First-principles data

Q: What does r²SCAN give for In2Cu2Sr [C2/m, #12]?
A: The elastic stiffness constant C44 is 37.3 GPa, the elastic stiffness constant C55 is 24.6 GPa, the elastic stiffness constant C66 is 16.4 GPa, the elastic stiffness constant C15 is -5.6 GPa, the elastic stiffness constant C25 is 3.8 GPa and the elastic stiffness constant C35 is -14.6 GPa.

Q: What does r²SCAN give for Zn2Au4YCa [P4/mmm, #123] (remark: elastically unstable)?
A: The elastic stiffness constant C11 is 73.2 GPa, the elastic stiffness constant C12 is 105 GPa, the elastic stiffness constant C13 is 77.7 GPa, the elastic stiffness constant C33 is 99.6 GPa, the elastic stiffness constant C44 is -16.6 GPa and the elastic stiffness constant C66 is 11.1 GPa.

Task: estimate the r2SCAN+U result for SnTaV2O8 [Cmmm].
Answer: elastic stiffness constant C44 125 GPa, elastic stiffness constant C55 108 GPa and elastic stiffness constant C66 52.3 GPa

Task: estimate the r2SCAN+rVV10 result for Dy2Te5O13 [P-1, #2].
Answer: elastic stiffness constant C24 6.1 GPa, elastic stiffness constant C25 -0.5 GPa, elastic stiffness constant C26 -6.9 GPa, elastic stiffness constant C34 -5.0 GPa, elastic stiffness constant C35 8.3 GPa and elastic stiffness constant C36 3.7 GPa

Q: What does r2SCAN+U give for CrCo3La4O12 [P-1, #2]?
A: The elastic stiffness constant C11 is 311 GPa, the elastic stiffness constant C12 is 127 GPa, the elastic stiffness constant C13 is 86.1 GPa, the elastic stiffness constant C22 is 325 GPa, the elastic stiffness constant C23 is 134 GPa and the elastic stiffness constant C33 is 298 GPa.

Q: What does r²SCAN give for Li2SeO4·H2O [P21, #4]?
A: The elastic stiffness constant C46 is -1.9 GPa.

Q: What does r2SCAN+rVV10 give for C6H9N5O4 [P-1, #2]?
A: The elastic stiffness constant C44 is 10.3 GPa, the elastic stiffness constant C55 is 12.6 GPa, the elastic stiffness constant C66 is 9.4 GPa, the elastic stiffness constant C14 is -4.8 GPa, the elastic stiffness constant C15 is -2.8 GPa and the elastic stiffness constant C16 is 8.3 GPa.

Q: What does r²SCAN give for BiGd3O3 [C2/m, #12]?
A: The elastic stiffness constant C44 is 44.1 GPa, the elastic stiffness constant C55 is 45.8 GPa, the elastic stiffness constant C66 is 45.3 GPa, the elastic stiffness constant C15 is 6.9 GPa, the elastic stiffness constant C25 is 3.6 GPa and the elastic stiffness constant C35 is -10.0 GPa.

Q: What does r²SCAN give for Y6CoZn5 [Immm]?
A: The elastic stiffness constant C44 is 49.3 GPa, the elastic stiffness constant C55 is 27.5 GPa and the elastic stiffness constant C66 is 49.2 GPa.

Task: estimate the r²SCAN result for CuMgSc2 [P4/mmm, #123].
Answer: elastic stiffness constant C11 118 GPa, elastic stiffness constant C12 34.2 GPa, elastic stiffness constant C13 50.3 GPa, elastic stiffness constant C33 74.1 GPa, elastic stiffness constant C44 56.2 GPa and elastic stiffness constant C66 28.1 GPa

Task: estimate the r²SCAN result for CaYPd2 [Fm-3m].
Answer: elastic stiffness constant C11 124 GPa, elastic stiffness constant C12 56.9 GPa and elastic stiffness constant C44 28.9 GPa

Task: estimate the r2SCAN+U result for V2AlScO6 [P1, #1].
Answer: elastic stiffness constant C24 4.5 GPa, elastic stiffness constant C25 -8.7 GPa, elastic stiffness constant C26 -7.2 GPa, elastic stiffness constant C34 9.5 GPa, elastic stiffness constant C35 0.7 GPa and elastic stiffness constant C36 -4.7 GPa

Task: estimate the r²SCAN result for Au2Pd4La3 [C2/m, #12].
Answer: elastic stiffness constant C11 95.3 GPa, elastic stiffness constant C12 89.0 GPa, elastic stiffness constant C13 73.5 GPa, elastic stiffness constant C22 134 GPa, elastic stiffness constant C23 86.7 GPa and elastic stiffness constant C33 93.9 GPa

Q: What does r2SCAN+rVV10 give for Ba6TeS5 [C2/m, #12]?
A: The elastic stiffness constant C46 is 11.6 GPa.

Q: What does r²SCAN give for MnP-type ruthenium monophosphide?
A: The elastic stiffness constant C11 is 414 GPa, the elastic stiffness constant C12 is 101 GPa, the elastic stiffness constant C13 is 123 GPa, the elastic stiffness constant C22 is 304 GPa, the elastic stiffness constant C23 is 165 GPa and the elastic stiffness constant C33 is 380 GPa.

Q: What does r2SCAN+rVV10 give for Mn2BaSe3 [Cmcm, #63]?
A: The elastic stiffness constant C11 is 88.6 GPa, the elastic stiffness constant C12 is 34.7 GPa, the elastic stiffness constant C13 is 31.7 GPa, the elastic stiffness constant C22 is 76.8 GPa, the elastic stiffness constant C23 is 26.1 GPa and the elastic stiffness constant C33 is 81.9 GPa.

Q: What does r2SCAN+rVV10 give for UH8C14O6 [C2/m, #12] (remark: elastically unstable)?
A: The elastic stiffness constant C46 is -0.3 GPa.

Q: What does r²SCAN give for La8Co2C [C2/m]?
A: The elastic stiffness constant C46 is 1.8 GPa.

Q: What does r²SCAN give for La2Ir2Ga3 [C2/m]?
A: The elastic stiffness constant C46 is 1.9 GPa.

Q: What does r2SCAN+rVV10 give for SnHfSe3 [Pnma, #62]?
A: The elastic stiffness constant C11 is 36.4 GPa, the elastic stiffness constant C12 is 20.1 GPa, the elastic stiffness constant C13 is 19.2 GPa, the elastic stiffness constant C22 is 97.9 GPa, the elastic stiffness constant C23 is 13.6 GPa and the elastic stiffness constant C33 is 36.5 GPa.

Q: What does r²SCAN give for Mn3Pd7 [C2/m]?
A: The elastic stiffness constant C11 is 248 GPa, the elastic stiffness constant C12 is 132 GPa, the elastic stiffness constant C13 is 91.8 GPa, the elastic stiffness constant C22 is 201 GPa, the elastic stiffness constant C23 is 132 GPa and the elastic stiffness constant C33 is 251 GPa.

Q: What does r²SCAN give for Sc3As [Cmcm, #63]?
A: The elastic stiffness constant C44 is 42.9 GPa, the elastic stiffness constant C55 is 67.2 GPa and the elastic stiffness constant C66 is 50.7 GPa.

Task: estimate the r2SCAN+rVV10 result for scandium sesquiselenide [P21/m, #11].
Answer: elastic stiffness constant C44 27.8 GPa, elastic stiffness constant C55 27.1 GPa, elastic stiffness constant C66 25.9 GPa, elastic stiffness constant C15 0.8 GPa, elastic stiffness constant C25 4.1 GPa and elastic stiffness constant C35 15.3 GPa

Q: What does r²SCAN give for Nb2Y2C3 [C2/m, #12]?
A: The elastic stiffness constant C44 is 112 GPa, the elastic stiffness constant C55 is 111 GPa, the elastic stiffness constant C66 is 112 GPa, the elastic stiffness constant C15 is 36.6 GPa, the elastic stiffness constant C25 is -5.0 GPa and the elastic stiffness constant C35 is 38.4 GPa.